First-principles data

- HfO2 (Pbcn): revM06 computed E_g 8.47 eV; vs measured: HfO2 (phase not stated): band gap 5.8 eV (approximate value)